Simulation summary

PBEsol predicts that a neutral Ga vacancy defect (Vac<sub>Ga</sub>) (site 3 of 6) in Ga<sub>8</sub>As<sub>5</sub>Sb<sub>3</sub> (Pmm2) (32-atom host supercell, chemical potentials taken from the elemental phases) has a formation energy of 2.68 eV.
r2SCAN gives Zr<sub>2</sub>TiSi<sub>2</sub>(100) (P4/mbm) (film 10.2 angstroms in thickness) a density of states within about 0.2 eV of the Fermi level of 0.997 states/eV per atom.
LDA gives Hf replacing Nb (Hf<sub>Nb</sub>) (site 4 of 4) in Ta<sub>3</sub>Nb<sub>4</sub>N<sub>7</sub> (Amm2) (doped with 25% hafnium) a density of states within about 0.4 eV of the Fermi level of 0.254 states/eV per atom.
LDA gives a neutral As interstitial (As<sub>i</sub>) in Sc<sub>2</sub>AsTe (P6<sub>3</sub>/mmc) (32-atom supercell) (remark: doubtful: the average over energy may be far from the value at the Fermi level itself, and can even change the other way) a density of states within about 0.4 eV of the Fermi level of 0.474 states/eV per atom.
r2SCAN gives the (010) surface of Cs2PbSbH (P21/m) (11.6 Å film) a distance between the film's outermost nuclei of 10.25 Å and a shortest distance between two atoms of 1.910 Å.
LDA predicts that Cs<sub>4</sub>PtO<sub>4</sub> (C2/m) has a density of states within about 0.2 eV of the Fermi level of 1.255 states/eV per atom.
r2SCAN gives PdCuZnAl(110) (P4mm) (film 12.9 angstroms in thickness) a work function of 4.76 eV.
HSE06 gives BaSr3S4 (P63/mmc) a formation energy of -2.18 eV/atom.
PBEsol gives N replacing O (N<sub>O</sub>) (5-fold site) in α-Na<sub>2</sub>UO<sub>4</sub> (doped with 3.12% nitrogen) a lattice constant a of 5.695 Å, a lattice constant b of 9.743 Å, a lattice constant c of 3.496 Å, a mean distance from the doped site to its nearest neighbour of 1.867 Å and a change in volume per atom of 0.072 %.
optB88-vdW gives Sn2PtS6 (C2/m) a hole mass (harmonic mean over directions) of 0.645 m_e.
HSE06 predicts that K replacing La (K<sub>La</sub>) in MgLa<sub>2</sub>Rh<sub>3</sub>Ge<sub>4</sub> (P-4m2) (1 out of 8) (remark: doubtful: it includes the strain energy of another functional's geometry) has a substitution energy of 3.53 eV.
HSE06 predicts that Ta replacing Nb (Ta<sub>Nb</sub>) (4-fold site) in NaNb<sub>3</sub>O<sub>8</sub> (Pmmn) (1 out of 12) has a theoretical widest gap near the Fermi level of 4.135 eV and a theoretical gap between filled and empty levels of 4.135 eV.
r2SCAN gives Mg<sub>4</sub>NiAu<sub>2</sub> (R-3m) a volume of 18.0 Å³/atom.
SevenNet-l3i5 (machine-learned potential) predicts that SrV<sub>3</sub>O<sub>8</sub> (C2/m) has a lowest optical phonon at the zone centre (negative if imaginary) of 45.33 cm⁻¹.
mBEEF gives As replacing Se (As<sub>Se</sub>) (site 1 of 5) in a sheet of Ga<sub>8</sub>Te<sub>3</sub>Se<sub>5</sub> (doped with 20% arsenic) (remark: doubtful) a work function of 5.64 eV.
MACE-MPA-0 (machine-learned potential) gives a neutral Mo vacancy defect (Vac<sub>Mo</sub>) in TiMoGe<sub>4</sub> (C2/m) (36-atom host supercell, chemical potentials taken from the elemental phases) a formation energy of 1.70 eV.